the Li-Mg-Sn compound Li2MgSn [P4/mmm, #123] was studied in DFT-r2SCAN, where its calculated band gap equals 0.0 eV.

Within vdW-DF, In3GaTe4 [I422] is found to have a calculated band gap of 0.6 eV.

ordered MgS0.5Se0.25Te0.25 [P3m1, #156] (biaxial ε_∥ = -1.5%, (0001) plane) was studied in rev-vdW-DF2, where its calculated band gap equals 1.2 eV.

Within HSE06@PBE, alpha-cesium lead tribromide (at p = 2 GPa) is found to have a calculated band gap of 1.8 eV.